Simulation summary

When SnSb2Te4 (space group R-3m) is calculated with HSE06 with spin–orbit coupling, the σ_aa/τ at zero doping and T = 300 K is 0.058 ×10¹⁸ per Ω m s, the σ_aa/τ at zero doping and T = 600 K is 0.73 ×10¹⁸ per Ω m s, the σ_aa/τ at zero doping and T = 900 K is 2.7 ×10¹⁸ per Ω m s, the σ_c/τ (undoped, 300 K) is 0.0096 ×10¹⁸ per Ω m s, the σ_c/τ (undoped, 600 K) is 0.20 ×10¹⁸ per Ω m s and the σ_c/τ (undoped, 900 K) is 1.0 ×10¹⁸ per Ω m s.
When MgCaBaAs2 (space group Cmc21) is calculated with HSE06 with spin–orbit coupling, the σ_aa/τ at zero doping and T = 600 K is 5.1e-05 ×10¹⁸ per Ω m s, the σ_aa/τ at zero doping and T = 900 K is 0.0046 ×10¹⁸ per Ω m s, the σ_b/τ (undoped, 600 K) is 1.4e-05 ×10¹⁸ per Ω m s, the σ_b/τ (undoped, 900 K) is 0.0011 ×10¹⁸ per Ω m s, the σ_c/τ (undoped, 600 K) is 4.2e-05 ×10¹⁸ per Ω m s and the σ_c/τ (undoped, 900 K) is 0.0035 ×10¹⁸ per Ω m s.
When InZnBiS4 (space group Imma) is calculated with HSE06 with spin–orbit coupling, the 900 K conductivity-to-relaxation-time ratio (undoped) is 0.0063 ×10¹⁸ per Ω m s.
We ran r2SCAN with spin–orbit coupling on Ca3Te2S (space group P-3m1) and found that its 900 K conductivity-to-relaxation-time ratio (undoped) is 0.00061 ×10¹⁸ per Ω m s.